DFT results

| formula | case | theory | Mg–ligand Wiberg bond order (O donor) | magnesium–hydroxo Wiberg bond order (WBO) | Mg–O$_w$ Wiberg bond index (min) | Mg–H₂O Wiberg bond order (highest value) |
|---|---|---|---|---|---|---|
| aqueous [Mg(NO3)(OH)(H2O)4] | octahedral, singlet, ligand bound by 1 O; ligand, in any protonation state: nitrate | ωB97M-V/SMD//B3LYP-D4 with no outer waters | 0.09 | 0.15 | 0.08 | 0.09 |